Calculated properties

Within DFT-r2SCAN, ferroelectric LiTaO3 (R3c) (at 5 GPa) is found to have a change in volume of -3.406 %.

GeSi8C (R3m, rhombohedral) (pressurized to 8 GPa) was studied in DFT-r2SCAN, where its change in volume equals -6.699 %.